Compound	Case	Method	Remark	Shortest Sn-Mo distance from the solute [Å]	Bader charge of the Sn solute [e]	Hirshfeld magnetic moment of the Sn solute [μB]	Voronoi volume of the Sn solute [Å³]
Sn segregated to the coincidence interface between Mo(110) and Si-terminated 3C-SiC(111)	most stable site, one solute atom per 0.84 nm², matched at 6:5 surface cells, rotated by 19.5°, SiC strained by 2.3% and 0.2%	r2SCAN	an idealized interface, with no sites tried inside the SiC	2.73	-0.24	0.00	16.9